Computed values

At the rev-vdW-DF2 level, the band of the C-H stretch of CH3 bonded to N (2 modes per cell) at the reacting site after the step SiMe3(NMe2) → SiMe3* + NMe2* on clean Cu(100) surface (1.0 nm² cell) (remark: such values missed their lab check in r2SCAN+rVV10; the product may have lower forms) shows a harmonic wavenumber (intensity-weighted mean) of 2894 cm-1.
According to HSE, a phosphorus vacancy near the interface of Al2O3 with the In-terminated (001) surface of InP (2.0 Å into the InP from interface 1, the upper cation-terminated (001) face of InP against Al2O3, at a site bonded to 4 In) (remark: one site in one model; a metastable level; this method missed its lab check) has a transition level above valence band of InP (+3/+2) of 0.58 eV, a transition level below conduction band of InP (+3/+2) of 0.74 eV, a transition level above valence band of amorphous Al2O3 (+3/+2) of 2.31 eV and a transition level below conduction band of amorphous Al2O3 (+3/+2) of 3.13 eV.